[optB88-vdW on rev-vdW-DF2 geometries] adsorbate-free Cu(100) surface, ordered monolayer of the sulfonic acid C4H10O3S (R-SO3H → RSO3* + ½ H2, R = butyl), 3.94 molecules per square nanometre, with 1 in the computational cell (remark: not checked against measurements; noisy by about 0.05 eV): surface work function prior to functionalisation = 4.82 eV
[optB88-vdW on rev-vdW-DF2 geometries] bare Ta(110), ordered monolayer of the phosphonic acid C2H7O3P (R-PO(OH)2 → RPO3H* + ½ H2, R = ethyl), 4.35 molecules per nm², 1 per cell (remark: not checked against measurements; noisy by about 0.05 eV): surface work function prior to functionalisation = 4.99 eV